{"compound": "pre-reactive complex for the protonolysis reaction Ir(CH2CHCH2)(CO)3 + HCOOH → Ir(HCOO)(CO)3 + CH3CHCH2 in the gas phase", "system": "singlet state", "method": "PW6B95-D3(BJ)//ωB97X-D3(BJ)", "remark": "not checked against measurements", "ΔH(298 K) relative to separated reactants [kJ/mol]": -22.0}
{"compound": "reactant complex for the gas-phase reaction of HfI4 with Si(O)(OSiH3)2 to form Hf(OSiI(OSiH3)2)I3", "system": "singlet; second reactant: a molecular model of a silanone, which is an Si=O; surface modeled: silica", "method": "r2SCAN-D4//ωB97X-D3(BJ)", "remark": "not checked against measurements", "ΔH(298 K) relative to separated reactants [kJ/mol]": -76.9}
{"compound": "reactant complex of the gas-phase ligand exchange RuCp2 + AlCl3 → RuCpCl + AlCpCl2", "system": "singlet state", "method": "PBE0-D3(BJ)//ωB97X-D3(BJ)", "remark": "not checked against measurements", "ΔH(298 K) relative to separated reactants [kJ/mol]": -66.3}
{"compound": "the product complex of the gas-phase ligand exchange Ga(CH3)3 + Zn(C2H5)2 → Ga(C2H5)(CH3)2 + Zn(C2H5)(CH3)", "system": "singlet", "method": "PBE0-D3(BJ)//ωB97X-D3(BJ)", "remark": "not checked against measurements", "ΔH(298 K) relative to separated reactants [kJ/mol]": -30.5}
{"compound": "reactant adduct of the vapor-phase abstraction step AlH(CH3)2 + Cl → Al(CH3)2 + HCl", "system": "multiplicity: doublet", "method": "PBE0-D3(BJ)//ωB97X-D3(BJ)", "remark": "not checked against measurements", "ΔH(298 K) relative to separated reactants [kJ/mol]": -200.6}
{"compound": "reactant adduct of the vapor-phase abstraction step TiF4 + H → TiF3 + HF", "system": "multiplicity: doublet", "method": "PBE0-D3(BJ)//ωB97X-D3(BJ)", "remark": "not checked against measurements", "ΔH(298 K) relative to separated reactants [kJ/mol]": -0.7}
{"compound": "gas-phase encounter complex of MoO2Br2 and SiF(OSiH3)3 leading to MoO2BrF and SiBr(OSiH3)3", "system": "singlet; second reactant: a molecular model of a fluoride; surface modeled: silica", "method": "PBE0-D3(BJ)//ωB97X-D3(BJ)", "remark": "not checked against measurements", "ΔH(298 K) relative to separated reactants [kJ/mol]": -30.2}
{"compound": "product complex (PC) for the ligand exchange CrO2Cl2(g) + AlH3(g) → CrH(O)2Cl(g) + AlH2Cl(g)", "system": "singlet state", "method": "ωB97M-V//ωB97X-D3(BJ)", "remark": "not checked against measurements", "ΔH(298 K) relative to separated reactants [kJ/mol]": -228.8}
{"compound": "pre-reactive complex for the silylation reaction ScCl3 + Si2H6 → Sc(SiH3)Cl2 + SiH3Cl in the gas phase", "system": "singlet state", "method": "ωB97M-V//ωB97X-D3(BJ)", "remark": "not checked against measurements", "ΔH(298 K) relative to separated reactants [kJ/mol]": -47.0}
{"compound": "an intermediate of the gas-phase oxidative addition PtCl2(CO) + H2 → PtH2Cl2(CO)", "system": "singlet, with both the old and the new bonds", "method": "r2SCAN-D4//ωB97X-D3(BJ)", "remark": "not checked against measurements", "ΔH(298 K) relative to separated reactants [kJ/mol]": -65.5}
{"compound": "VOCl3···NH3 reactant complex on the gas-phase addition pathway to V(NH2)(OH)Cl3", "system": "singlet state", "method": "r2SCAN-D4//ωB97X-D3(BJ)", "remark": "not checked against measurements", "ΔH(298 K) relative to separated reactants [kJ/mol]": -57.3}
{"compound": "the product complex of the gas-phase ligand exchange TiCl4 + Zn(C2H5)2 → Ti(C2H5)Cl3 + Zn(C2H5)Cl", "system": "singlet", "method": "PW6B95-D3(BJ)//ωB97X-D3(BJ)", "remark": "not checked against measurements", "ΔH(298 K) relative to separated reactants [kJ/mol]": -72.0}
{"compound": "pre-reactive complex for gas-phase ligand exchange between Si(OCH3)4 and BH3 to form SiH(OCH3)3 and BH2OCH3", "system": "singlet state", "method": "ωB97M-V//ωB97X-D3(BJ)", "remark": "not checked against measurements", "ΔH(298 K) relative to separated reactants [kJ/mol]": -77.3}
{"compound": "product complex of the gas-phase ligand exchange Al(N(CH3)2)3 + BH3 → AlH(N(CH3)2)2 + BH2N(CH3)2", "system": "singlet state", "method": "ωB97M-V//ωB97X-D3(BJ)", "remark": "not checked against measurements", "ΔH(298 K) relative to separated reactants [kJ/mol]": -246.9}
{"compound": "pre-reactive complex for gas-phase ligand exchange between RhCl3 and BH3 to form RhHCl2 and BH2Cl", "system": "singlet state", "method": "PW6B95-D3(BJ)//ωB97X-D3(BJ)", "remark": "not checked against measurements; a ground state's spin is unsure", "ΔH(298 K) relative to separated reactants [kJ/mol]": -86.2}
{"compound": "post-reaction complex for the gas-phase silyl transfer RhCl3 + SiH4 → Rh(SiH3)Cl2 + HCl", "system": "singlet state", "method": "ωB97M-V//ωB97X-D3(BJ)", "remark": "not checked against measurements; a ground state's spin is unsure", "ΔH(298 K) relative to separated reactants [kJ/mol]": -151.5}
{"compound": "reactant complex of the gas-phase ligand exchange Al(CH3CH(CH3)O)(CH3)2 + SiH3N(CH3)2 → Al(N(CH3)2)(CH3)2 + SiH3OCH(CH3)2", "system": "singlet state", "method": "PBE0-D3(BJ)//ωB97X-D3(BJ)", "remark": "not checked against measurements", "ΔH(298 K) relative to separated reactants [kJ/mol]": -108.4}
{"compound": "gas-phase complex formed by MoOF4 and Si(OH)2(OSiH3)2 before they react to give MoO(OSi(OH)(OSiH3)2)F3 with loss of HF", "system": "singlet; second reactant: a molecular model of a geminal silanol; surface modeled: silica", "method": "PW6B95-D3(BJ)//ωB97X-D3(BJ)", "remark": "not checked against measurements", "ΔH(298 K) relative to separated reactants [kJ/mol]": -74.8}
{"compound": "gas-phase complex formed between HfCl4 and cyclic OSiH2OSiH2OSiH2OSiH2 before they react to yield Hf(OSiH2OSiH2OSiH2OSiH2Cl)Cl3", "system": "singlet; second reactant: a molecular model of a siloxane ring of four Si; surface modeled: silica", "method": "PBE0-D3(BJ)//ωB97X-D3(BJ)", "remark": "not checked against measurements", "ΔH(298 K) relative to separated reactants [kJ/mol]": -46.2}
{"compound": "reactant complex of the gas-phase abstraction Ni(tmeda)Cl2 + H → Ni(CH3N(CH3)CH2CHN(CH3)CH3)Cl2 + H2", "system": "doublet; tmeda: tetramethylethylenediamine", "method": "PW6B95-D3(BJ)//ωB97X-D3(BJ)", "remark": "not checked against measurements", "ΔH(298 K) relative to separated reactants [kJ/mol]": -103.4}
{"compound": "ligand-exchange intermediate for WF6(g) + AlH(CH3)2(g) → WHF5(g) + Al(CH3)2F(g)", "system": "singlet state, old and new bonds both present", "method": "PBE0-D3(BJ)//ωB97X-D3(BJ)", "remark": "not checked against measurements", "ΔH(298 K) relative to separated reactants [kJ/mol]": -89.0}
{"compound": "pre-reaction complex of the gas-phase oxidative addition RhCl(CO) + H2O → RhH(OH)Cl(CO)", "system": "triplet spin state", "method": "PW6B95-D3(BJ)//ωB97X-D3(BJ)", "remark": "not checked against measurements", "ΔH(298 K) relative to separated reactants [kJ/mol]": -54.1}
{"compound": "reactant complex of the gas-phase oxygen transfer Ir(C2H4)Cp + N2O → IrO(C2H4)Cp + N2", "system": "singlet state", "method": "ωB97M-V//ωB97X-D3(BJ)", "remark": "not checked against measurements", "ΔH(298 K) relative to separated reactants [kJ/mol]": -78.1}
{"compound": "the product complex of the gas-phase ligand exchange GeCl4 + AlI3 → GeCl3I + AlClI2", "system": "singlet", "method": "PW6B95-D3(BJ)//ωB97X-D3(BJ)", "remark": "not checked against measurements", "ΔH(298 K) relative to separated reactants [kJ/mol]": -56.6}